Calculated properties

orthorhombic K6Pd3Br4Cl8 (Amm2) | G0W0 from r2SCAN (with r2SCAN's spin-orbit coupling added) | calculated G0W0+SOC direct band gap 3.73 eV | calculated G0W0+SOC direct–fundamental gap difference 0.00 eV
tetragonal thorium aluminum carbide ThAl4C4 (I4/m) | the study of doping limits (r2SCAN, against HSE06's band edges) | p-type dopability limit above the valence band edge 0.26 eV